Computed values

* NbMnYO6 (Cm): HSE06, on the structure from r2SCAN, of the electrons alone, at long wavelengths RI 2.207, optical anisotropy Δn 0.284
* ordered SrHg1.5Cd0.5O3 (C2/m): SCAN enthalpy of formation -1.5 eV/atom
* VGaInO4 (Imma): DFT (r2SCAN) volumetric mass density 6.17 g cm⁻³, E_hull (compound itself excluded from the hull) 112 meV per atom, energy of cohesion 5.06 eV/atom, density of states at the Fermi energy 0.09 per eV per atom
* Au2AgPd2 (Cmmm), spin-orbit: if heavy: Ziman's formula (on r2SCAN's electron-phonon coupling, with PBEsol's spin-orbit correction) (1/ρ)(dρ/dT) of the phonon-limited resistivity at 300 K in r2SCAN with any SOC correction 0.350 % per K
* Na2PO3 (C2/m): the Bethe-Salpeter equation (on r2SCAN's bands) E_b^BSE (lowest singlet exciton) 1.685 eV, energy of the first bright exciton relative to the lowest singlet exciton 0.000 meV, offset above S_1 of the lowest singlet exciton that is not optically dark 0.000 meV, total oscillator strength f_tot of the first bright exciton 0.33 per nm³, oscillator strength of the first bright exciton along its strongest polarization direction 1.0 per nm³, ΔE_ST 790.8 meV
* CaZr4(PO4)6 (R-3): DFT (r2SCAN) κ_ph,a (300 K, r2SCAN BTE) 1.40 W/m-K, κ_lat,b (300 K, BTE, r2SCAN) 1.40 W/m-K, phonon thermal conductivity along the c axis at 300 K from r2SCAN Boltzmann transport calculations 1.08 W/m-K, phonon MFP at 50% of cumulative κ_L at 300 K from the Boltzmann transport equation with r2SCAN 3.1 nm, r2SCAN-BTE orientationally averaged lattice thermal conductivity at 300 K in the isotopically pure limit 1.29 W/m-K, four-phonon (4ph) share of scattering among the phonons responsible for heat transport at 300 K from the Peierls–Boltzmann equation in r2SCAN 31.0 %
* SnCl2 (P-3m1): r2SCAN+rVV10 total magnetic moment per atom 0.0 Bohr magnetons per atom
* Bi2Pb2Pd (P4/nmm): optB86b-vdW volumetric mass density 11.50 g cm⁻³, E_hull (compound itself excluded from the hull) 22 meV per atom, density of states at the Fermi energy 0.47 per eV per atom
* ordered Mg0.5Zn0.5AlSbTe (Pm): DFT (r2SCAN) atomic volume 30 Å3/atom
* MgBa4Sb3O12 (Im-3m): DFT (r2SCAN) bulk modulus B 136 GPa
* AlIrSc2 (F-43m): DFT (r2SCAN) volumetric mass density 7.61 g cm⁻³, E_hull (compound itself excluded from the hull) 94 meV per atom, energy of cohesion 5.48 eV/atom
* NaSbP2S6 (P21): DFT (r2SCAN) total magnetic moment per atom 0.0 Bohr magnetons per atom
* BiSbAs2 (R3m): r2SCAN+rVV10 bulk modulus B 45 GPa
* SiSe2 (I-4): r2SCAN with the gap of HSE06, with independent particles film extinction coefficient at 193 nm 1.48, film refractive index at 193 nm 2.21
* Hf3NdS6 (10-1) (C2/m): r2SCAN+rVV10 specific surface energy 0.7 J/m2
* Sc2SrO4 (130) (Cmcm): DFT (r2SCAN) specific surface energy 0.9 J/m2
* CuScGe (P-62m), spin-orbit: if heavy: linear response in r2SCAN r2SCAN e-ph coupling parameter λ (incl. SOC correction, if any) 0.11
* PtNiCo (2-1-11) (P3112): DFT (r2SCAN) electron work function 5.0 eV
* CaPtSi (P213), spin-orbit: if heavy: the Boltzmann equation for a metal (on r2SCAN's electron-phonon coupling, with PBEsol's spin-orbit correction) intrinsic (phonon-limited) resistivity ρ at 300 K 29.63 uOhm cm, r2SCAN electron-phonon resistivity at 300 K in the lowest-resistivity direction, including any SOC correction 29.63 uOhm cm, maximum-to-minimum directional resistivity ratio from r2SCAN with any spin-orbit coupling correction 1.00, 300 K mean free path of conduction electrons 13.2 nm, Drude relaxation time at 300 K (r2SCAN, with any spin-orbit correction) 22.1 fs, ρ(300 K) for 8 nm × 8 nm wire (r2SCAN, SOC-corrected where applicable) 59.4 uOhm cm
* ZnAs2 (P21/c): hybrid DFT (HSE06) theoretical lowest direct bandgap 1.14 eV [measured: band gap 0.92 eV]
* Zr4N3 (P4/mmm): DFT (PBEsol) volumetric mass density 7.16 g cm⁻³, E_hull (compound itself excluded from the hull) 54 meV per atom, density of states at the Fermi energy 0.65 per eV per atom
* Ti15MoN17Br15 (P4mm): DFT (r2SCAN) volumetric mass density 3.60 g cm⁻³, E_hull (compound itself excluded from the hull) 72 meV per atom, energy of cohesion 5.16 eV/atom
* W4Zr3N12 (P4/nbm): DFT (r2SCAN) volumetric mass density 7.68 g cm⁻³, E_hull (compound itself excluded from the hull) 116 meV per atom, energy of cohesion 6.45 eV/atom
* Al3Ca2O6 (I-43m): HSEsol enthalpy of formation -3.1 eV/atom